Simulation summary

We ran r²SCAN+rVV10, with faces that a learned potential relaxed and DFT didn't on the rubidium copper telluride RbCuTe [P4/nmm] and found that its E_f (5 nm NP, from slabs relaxed by MLIP, not DFT) is -0.537 eV atom⁻¹.
In the lab, Dy2O3 (Ia-3) shows a band gap of 4.9 eV. We ran DFT (r2SCAN) on dysprosium oxide (Dy2O3) [P4_2/nmc] (remark: 4f levels left out) and found that its calculated bandgap is 4.1 eV.
When RbHf2TaN4 [P-6m2] is calculated with DFT (r2SCAN), the magnetic moment is 0.0 Bohr magnetons per atom.
We ran DFT (r2SCAN) on Zn2HgGe3I12 [P1] and found that its volumetric mass density is 4.82 g cm⁻³ and its cohesive energy (E_coh) is 2.09 eV atom⁻¹.
We ran hybrid DFT (HSE06) on RaCu2TiS4 [P3121] and found that its calculated bandgap is 2.2 eV.
We ran a learned potential, on slabs that it relaxed and DFT didn't on Fe5SiSb2 [I4/mcm] and found that its average surface energy of the equilibrium crystal shape from slabs relaxed with a machine-learned potential rather than DFT is 1.03 J m⁻², its fractional contribution of the dominant facet family to the Wulff surface area, using MLFF-relaxed rather than DFT-relaxed slabs is 74 %, its flatness of the Wulff construction from slabs optimized with a machine-learned interatomic potential and not with DFT is 1.18, its Wulff shape elongation (MLIP-relaxed slabs, no DFT relaxation) is 1 and its sphericity of the equilibrium crystal shape from slabs relaxed with a machine-learning potential rather than DFT is 0.94.
When Tl3SbTeS2 [Cm] is calculated with r²SCAN+rVV10, the mean atomic volume is 30 Å³ per atom.
We ran DFT (r2SCAN) on Ge2NbN2 [P6_3/mmc] and found that its volumetric mass density is 6.72 g cm⁻³, its cohesive energy (E_coh) is 4.78 eV atom⁻¹ and its DOS at EF is 0.384 per eV per atom.